Calculations on orthorhombic CaNiPd [Imma] with r2SCAN meta-GGA yield an interband ε2 (3 eV) of 9.6 and an interband ε2 (5 eV) of 4.7.

With r2SCAN+rVV10, we obtain for cubic Cs₃Sn₄Br₁₂ [Im3̄m] an interband ε2 (0.5 eV) of 0.18, an interband ε2 (0.75 eV) of 0.08, an interband ε2 (1 eV) of 0.04, an interband ε2 (1.25 eV) of 0.03, an interband ε2 (1.5 eV) of 0.01 and an interband ε2 (2 eV) of 0.27.

Calculations on tetragonal Hf₂Ni₂Rh₄C [I4/mmm] with r2SCAN meta-GGA yield an interband ε2 (0.5 eV) of 27, an interband ε2 (0.75 eV) of 27, an interband ε2 (1 eV) of 27, an interband ε2 (1.25 eV) of 33, an interband ε2 (1.5 eV) of 28 and an interband ε2 (2 eV) of 31.

Calculations on orthorhombic ordered Mg₀.₇₅Zn₀.₂₅ [Cmcm] with r2SCAN meta-GGA yield an interband ε2 (0.5 eV) of 112, an interband ε2 (0.75 eV) of 79, an interband ε2 (1 eV) of 97, an interband ε2 (1.25 eV) of 58, an interband ε2 (1.5 eV) of 43 and an interband ε2 (2 eV) of 18.

Calculations on hexagonal NdIr₃B₂ [P6/mmm] with r2SCAN meta-GGA yield an interband ε2 (0.5 eV) of 41, an interband ε2 (0.75 eV) of 39, an interband ε2 (1 eV) of 23, an interband ε2 (1.25 eV) of 17, an interband ε2 (1.5 eV) of 21 and an interband ε2 (2 eV) of 26.

With r2SCAN meta-GGA, we obtain for V3Cr2Mn [P4/mmm] an interband ε2 (3 eV) of 32 and an interband ε2 (5 eV) of 10.

Calculations on CaAu2Si2 [P4/nmm] with r2SCAN meta-GGA yield an interband ε2 (3 eV) of 12 and an interband ε2 (5 eV) of 6.9.

With r2SCAN meta-GGA, we obtain for monoclinic Zn₂In₃Ga₄ [C2/m] an interband ε2 (0.5 eV) of 192, an interband ε2 (0.75 eV) of 126, an interband ε2 (1 eV) of 95, an interband ε2 (1.25 eV) of 64, an interband ε2 (1.5 eV) of 42 and an interband ε2 (2 eV) of 20.

Calculations on orthorhombic Ca₂Ni₂Sn [Immm] with r2SCAN meta-GGA yield an interband ε2 (0.5 eV) of 38, an interband ε2 (0.75 eV) of 32, an interband ε2 (1 eV) of 30, an interband ε2 (1.25 eV) of 20, an interband ε2 (1.5 eV) of 17 and an interband ε2 (2 eV) of 12.

With r2SCAN meta-GGA, we obtain for orthorhombic La₃CoSn₇ [Amm2] an interband ε2 (3 eV) of 15 and an interband ε2 (5 eV) of 7.9.

With r2SCAN meta-GGA, we obtain for orthorhombic HfMoGa₂ [Pnma] an interband ε2 (3 eV) of 21 and an interband ε2 (5 eV) of 12.

Calculations on tetragonal Y₂TaPd₉ [P4/mmm] with r2SCAN meta-GGA yield an interband ε2 (3 eV) of 23 and an interband ε2 (5 eV) of 8.7.

Calculations on rhombohedral Ti₆GeN [R3̄m] with r2SCAN meta-GGA yield an interband ε2 (3 eV) of 13 and an interband ε2 (5 eV) of 7.9.

Calculations on orthorhombic Y₂Zn₃Ge₄ [Cmce] with r2SCAN meta-GGA yield an interband ε2 (0.5 eV) of 91, an interband ε2 (0.75 eV) of 43, an interband ε2 (1 eV) of 33, an interband ε2 (1.25 eV) of 34, an interband ε2 (1.5 eV) of 32 and an interband ε2 (2 eV) of 25.

With r2SCAN meta-GGA, we obtain for IrPtZn2 [P4/mmm] an interband ε2 (0.5 eV) of 26, an interband ε2 (0.75 eV) of 24, an interband ε2 (1 eV) of 22, an interband ε2 (1.25 eV) of 24, an interband ε2 (1.5 eV) of 20 and an interband ε2 (2 eV) of 20.

Calculations on CaAgSb [P-62m] with r2SCAN meta-GGA yield an interband ε2 (0.5 eV) of 0.69, an interband ε2 (0.75 eV) of 1.2, an interband ε2 (1 eV) of 1.9, an interband ε2 (1.25 eV) of 2.3, an interband ε2 (1.5 eV) of 6.6 and an interband ε2 (2 eV) of 11.

Calculations on tetragonal ScRu₂Ga [P4/mmm] with r2SCAN meta-GGA yield an interband ε2 (0.5 eV) of 49, an interband ε2 (0.75 eV) of 18, an interband ε2 (1 eV) of 11, an interband ε2 (1.25 eV) of 10, an interband ε2 (1.5 eV) of 11 and an interband ε2 (2 eV) of 12.

With r2SCAN+rVV10, we obtain for AgSnTeSe4 [Imma] an interband ε2 (3 eV) of 21 and an interband ε2 (5 eV) of 6.2.

With r2SCAN+rVV10, we obtain for AgNbTe2 [Cm] an interband ε2 (0.5 eV) of 14, an interband ε2 (0.75 eV) of 13, an interband ε2 (1 eV) of 10, an interband ε2 (1.25 eV) of 7.0, an interband ε2 (1.5 eV) of 9.4 and an interband ε2 (2 eV) of 10.

Calculations on tetragonal RhGa₅ [I4/mcm] with r2SCAN meta-GGA yield an interband ε2 (3 eV) of 22 and an interband ε2 (5 eV) of 8.3.

With r2SCAN meta-GGA, we obtain for orthorhombic Sr₂PbGe₂ [Cmmm] an interband ε2 (3 eV) of 12 and an interband ε2 (5 eV) of 5.8.

With r2SCAN+rVV10, we obtain for orthorhombic In₅Bi₃ [Cmmm] an interband ε2 (3 eV) of 8.3 and an interband ε2 (5 eV) of 2.4.

Calculations on Hf5Ge3N [P63/mcm] with r2SCAN meta-GGA yield an interband ε2 (3 eV) of 17 and an interband ε2 (5 eV) of 12.

Calculations on tetragonal La₂Pd₃Zn₄Ga [P4̄m2] with r2SCAN meta-GGA yield an interband ε2 (3 eV) of 8.2 and an interband ε2 (5 eV) of 5.3.

With r2SCAN meta-GGA, we obtain for hexagonal CaZrNi₂As₂ [P6₃/mmc] an interband ε2 (3 eV) of 8.9 and an interband ε2 (5 eV) of 9.1.

With r2SCAN meta-GGA, we obtain for cubic CmAg₅ [F4̄3m] an interband ε2 (3 eV) of 6.7 and an interband ε2 (5 eV) of 4.5.

Calculations on BaMoFeP2 [I-4m2] with r2SCAN meta-GGA yield an interband ε2 (0.5 eV) of 16, an interband ε2 (0.75 eV) of 22, an interband ε2 (1 eV) of 22, an interband ε2 (1.25 eV) of 17, an interband ε2 (1.5 eV) of 14 and an interband ε2 (2 eV) of 12.

Calculations on tetragonal Zr₄RhSi [P4/mcc] with r2SCAN meta-GGA yield an interband ε2 (0.5 eV) of 89, an interband ε2 (0.75 eV) of 61, an interband ε2 (1 eV) of 44, an interband ε2 (1.25 eV) of 35, an interband ε2 (1.5 eV) of 31 and an interband ε2 (2 eV) of 22.

With r2SCAN meta-GGA, we obtain for tetragonal Fe₆GaSi [P4/mmm] an interband ε2 (3 eV) of 14 and an interband ε2 (5 eV) of 8.1.

Calculations on Sr2Mg2Pt [C2/c] with r2SCAN meta-GGA yield an interband ε2 (3 eV) of 5.7 and an interband ε2 (5 eV) of 2.6.

With r2SCAN meta-GGA, we obtain for Cu2PdAl [F-43m] an interband ε2 (0.5 eV) of 7.5, an interband ε2 (0.75 eV) of 2.4, an interband ε2 (1 eV) of 1.3, an interband ε2 (1.25 eV) of 0.80, an interband ε2 (1.5 eV) of 0.53 and an interband ε2 (2 eV) of 2.0.

Calculations on tetragonal FeNiPd [I4mm] with r2SCAN meta-GGA yield an interband ε2 (3 eV) of 12 and an interband ε2 (5 eV) of 5.4.